## amorphous In-Ga-Zn oxide (In:Ga:Zn = 3:2:1), O atom (bonded to 4 In and 1 Zn; 3.16 Å from the defect) at an O vacancy holding one H (charge +1; as H on metal; the missing O was bonded to 2 In, 1 Ga and 1 Zn; nearest metals Ga at 1.9 Å, Zn at 2.1 Å, In at 2.3 Å, In at 2.7 Å and In at 3.2 Å)
HSE06 on r2SCAN geometries results
remark: such values missed their lab check; a learned potential made the glass
¹⁷O quadrupole coupling constant (C_Q): -2.02 MHz

## amorphous GaZnO_x (Ga/Zn = 5/1), O atom (bonded to 3 Ga; 3.99 Å from the defect) (the higher in coupling of 2 such) at interstitial H (charge +1; as a hydroxyl; nearest metals Ga at 2.3 Å, Ga at 2.4 Å, Ga at 2.5 Å, Ga at 2.6 Å and Ga at 3.4 Å)
HSE06 on r2SCAN geometries results
remark: such values missed their lab check; a learned potential made the glass; includes a lasting rearrangement of the glass
¹⁷O quadrupole coupling constant (C_Q): 5.81 MHz

## amorphous InGaO_x (In/Ga = 3/1), O atom (neighbours Ga at 1.85 Å (which has 4 O), In at 2.16 Å (5 O), In at 2.24 Å (3 O); 3.08 Å from the defect) at an O vacancy (charge 0; the missing O was bonded to 3 In; nearest metals In at 1.6 Å, In at 2.2 Å, In at 2.6 Å, In at 2.8 Å and Ga at 3.0 Å)
r2SCAN meta-GGA results
remark: such values missed their lab check; a learned potential made the glass
¹⁷O quadrupole coupling constant (C_Q): 3.22 MHz
EFG asymmetry parameter η: 0.43

## a-In–Ga–Zn–O with cation ratio In:Ga:Zn = 1:4:1, O atom (bonded to 2 In and 1 Ga; 3.32 Å from the defect) at interstitial H (charge -1; as a hydroxyl; nearest metals Ga at 2.4 Å, Ga at 2.6 Å, Zn at 2.7 Å, Ga at 2.8 Å and In at 3.0 Å)
HSE06 on r2SCAN geometries results
remark: such values missed their lab check; a learned potential made the glass; it may ionize in a larger cell; metals trap two of the electrons, and in HSE06 such forms are almost never as stable as charge +1
¹⁷O quadrupole coupling constant (C_Q): 5.55 MHz

## a-In–Ga–Zn–O with cation ratio In:Ga:Zn = 1:2:1, O atom (bonded to 2 Ga and 1 Zn; to 1 In, 2 Ga and 1 Zn without the defect; 2.68 Å from the defect) at an O vacancy (charge +2; the missing O was bonded to 1 In and 2 Ga; nearest metals Ga at 2.1 Å, Ga at 2.3 Å, In at 3.2 Å, In at 3.4 Å and Ga at 3.5 Å)
r2SCAN meta-GGA results
remark: such values missed their lab check; a learned potential made the glass; the structure isn't a minimum in HSE06; includes a lasting rearrangement of the glass
¹⁷O quadrupole coupling constant (C_Q): 5.44 MHz
EFG asymmetry parameter η: 0.75

## a-In–Ga–Zn–O with cation ratio In:Ga:Zn = 1:3:6, O atom (bonded to 3 Ga at 1.88 to 1.92 Å), quenched, defect-free, sample ID 8
LAK on r2SCAN geometries results
remark: such values missed their lab check; a learned potential made the glass
¹⁷O quadrupole coupling constant (C_Q): 4.24 MHz

## amorphous InZnO_x (In/Zn = 1/2), O atom (bonded to 1 In and 3 Zn at 1.94 to 2.36 Å), quenched, defect-free, sample ID 5
LAK on r2SCAN geometries results
remark: such values missed their lab check; a learned potential made the glass
¹⁷O quadrupole coupling constant (C_Q): 1.53 MHz

## amorphous InGaO_x (In/Ga = 2/1), O atom (bonded to 2 In and 1 Ga at 1.81 to 2.12 Å), quenched, defect-free, sample ID 7
LAK on r2SCAN geometries results
remark: such values missed their lab check; a learned potential made the glass
¹⁷O quadrupole coupling constant (C_Q): 4.91 MHz

## a-In–Ga–Zn–O with cation ratio In:Ga:Zn = 2:1:1, O atom (bonded to 1 In, 1 Ga and 1 Zn; 3.64 Å from the defect) at an O vacancy holding one H (charge +1; as H on metal; the missing O was bonded to 3 In and 1 Zn; nearest metals In at 2.0 Å, Zn at 2.0 Å, In at 2.3 Å, In at 2.4 Å and Ga at 3.2 Å)
LAK on r2SCAN geometries results
remark: such values missed their lab check; a learned potential made the glass
¹⁷O quadrupole coupling constant (C_Q): 4.65 MHz

## amorphous InZnO_x (In/Zn = 2/1), O atom (bonded to 4 In; 2.90 Å from the defect) at an O vacancy holding one H (charge +1; as H on metal; the missing O was bonded to 3 In; nearest metals In at 2.0 Å, In at 2.3 Å, In at 3.4 Å, In at 3.6 Å and In at 3.8 Å)
HSE06 on r2SCAN geometries results
remark: such values missed their lab check; a learned potential made the glass
¹⁷O quadrupole coupling constant (C_Q): 3.14 MHz

## amorphous InGaO_x (In/Ga = 1/5), O atom (bonded to 2 In and 2 Ga at 1.96 to 2.35 Å), quenched, defect-free, sample ID 4
r2SCAN with semicore states results
remark: such values missed their lab check; a learned potential made the glass
¹⁷O quadrupole coupling constant (C_Q): 3.35 MHz

## a-In–Ga–Zn–O with cation ratio In:Ga:Zn = 5:1:6, O atom (bonded to 2 In and 2 Zn at 1.99 to 2.20 Å), quenched, defect-free, sample ID 7
r2SCAN with semicore states results
remark: such values missed their lab check; a learned potential made the glass
¹⁷O quadrupole coupling constant (C_Q): 2.15 MHz

## amorphous GaZnO_x (Ga/Zn = 1/5), O atom (bonded to 4 Zn; 3.57 Å from the defect) at an O vacancy (charge +2; the missing O was bonded to 1 Ga and 3 Zn; nearest metals Zn at 2.3 Å, Zn at 2.4 Å, Zn at 2.5 Å, Ga at 3.1 Å and Zn at 3.4 Å)
HSE06 on r2SCAN geometries results
remark: such values missed their lab check; a learned potential made the glass; includes a lasting rearrangement of the glass
¹⁷O quadrupole coupling constant (C_Q): 1.75 MHz

## amorphous GaZnO_x (Ga/Zn = 2/1), O atom (bonded to 3 Ga and 1 Zn; 2.94 Å from the defect) at interstitial H (charge +1; as a hydroxyl; nearest metals Zn at 2.4 Å, Ga at 2.4 Å, Ga at 2.5 Å, Zn at 2.6 Å and Ga at 2.7 Å)
HSE06 on r2SCAN geometries results
remark: such values missed their lab check; a learned potential made the glass
¹⁷O quadrupole coupling constant (C_Q): 4.12 MHz

## amorphous In-Zn oxide (In:Zn = 1:5), O atom (bonded to 1 In and 3 Zn; 1.94 Å from the defect) at interstitial H (charge -1; as a hydroxyl; nearest metals Zn at 2.4 Å, Zn at 2.5 Å, Zn at 2.7 Å, Zn at 2.8 Å and In at 2.8 Å)
LAK on r2SCAN geometries results
remark: such values missed their lab check; a learned potential made the glass; it may ionize in a larger cell; metals trap two of the electrons, and in HSE06 such forms are almost never as stable as charge +1; includes a lasting rearrangement of the glass
¹⁷O quadrupole coupling constant (C_Q): -1.59 MHz

## amorphous In-Ga oxide (In:Ga = 1:2), O atom (bonded to 3 Ga; to 1 In and 3 Ga without the defect; 3.42 Å from the defect) at an O vacancy (charge +2; the missing O was bonded to 3 In and 1 Ga; nearest metals Ga at 2.3 Å, In at 2.3 Å, In at 2.4 Å, In at 2.7 Å and Ga at 2.9 Å)
r2SCAN meta-GGA results
remark: such values missed their lab check; a learned potential made the glass
¹⁷O quadrupole coupling constant (C_Q): 4.07 MHz
EFG asymmetry parameter η: 0.38

## amorphous InGaO_x (In/Ga = 1/1), O atom (bonded to 2 In and 1 Ga; 3.83 Å from the defect) at interstitial H (charge -1; as a hydroxyl; nearest metals Ga at 2.3 Å, Ga at 2.6 Å, In at 2.6 Å, Ga at 2.7 Å and In at 2.7 Å)
LAK on r2SCAN geometries results
remark: such values missed their lab check; a learned potential made the glass; metals trap two of the electrons, and in HSE06 such forms are almost never as stable as charge +1; includes a lasting rearrangement of the glass
¹⁷O quadrupole coupling constant (C_Q): 4.85 MHz

## a-In–Ga–Zn–O with cation ratio In:Ga:Zn = 3:1:1, O atom (bonded to 3 In and 1 Ga; 2.72 Å from the defect) at an O vacancy holding two H (charge 0; as two H on metals; the missing O was bonded to 4 In; nearest metals In at 2.1 Å, In at 2.2 Å, In at 2.4 Å, In at 2.6 Å and In at 3.8 Å)
LAK on r2SCAN geometries results
remark: such values missed their lab check; a learned potential made the glass; the structure isn't a minimum in HSE06
¹⁷O quadrupole coupling constant (C_Q): 1.49 MHz

## amorphous Ga-Zn oxide (Ga:Zn = 1:2), O atom (bonded to 1 Ga and 3 Zn; 3.47 Å from the defect) at an O vacancy (charge +2; the missing O was bonded to 1 Ga and 3 Zn; nearest metals Zn at 2.1 Å, Ga at 2.3 Å, Zn at 2.5 Å, Zn at 2.7 Å and Zn at 2.9 Å)
LAK on r2SCAN geometries results
remark: such values missed their lab check; a learned potential made the glass; includes a lasting rearrangement of the glass
¹⁷O quadrupole coupling constant (C_Q): 2.96 MHz

## amorphous InGaZnO4, O atom (bonded to 2 In, 1 Ga and 1 Zn; 3.69 Å from the defect) at an O vacancy with one H 4.0 Å away (charge -1; as H on metal; the missing O was bonded to 1 In, 1 Ga and 1 Zn; the metals nearest to the vacant site are Ga at 1.4 Å, In at 1.7 Å, Zn at 2.2 Å, Zn at 3.3 Å and In at 3.5 Å)
LAK on r2SCAN geometries results
remark: such values missed their lab check; a learned potential made the glass; metals trap two of the electrons, and in HSE06 such forms are almost never as stable as charge +1
¹⁷O quadrupole coupling constant (C_Q): -2.37 MHz

## amorphous GaZnO_x (Ga/Zn = 1/1), O atom (bonded to 2 Ga and 1 Zn; 3.78 Å from the defect) at an O vacancy holding two H (charge 0; as two H on metals; the missing O was bonded to 2 Ga and 1 Zn; nearest metals Ga at 1.7 Å, Ga at 2.9 Å, Ga at 3.1 Å, Zn at 3.6 Å and Ga at 3.7 Å)
LAK on r2SCAN geometries results
remark: such values missed their lab check; a learned potential made the glass; includes a lasting rearrangement of the glass
¹⁷O quadrupole coupling constant (C_Q): 4.94 MHz

## a-In–Ga–Zn–O with cation ratio In:Ga:Zn = 2:1:3, O atom (bonded to 1 In and 3 Zn; 2.58 Å from the defect) at interstitial H (charge +1; as a hydroxyl; nearest metals Zn at 2.4 Å, Zn at 2.5 Å, In at 2.5 Å, Ga at 2.7 Å and In at 2.7 Å)
LAK on r2SCAN geometries results
remark: such values missed their lab check; a learned potential made the glass; includes a lasting rearrangement of the glass
¹⁷O quadrupole coupling constant (C_Q): 2.15 MHz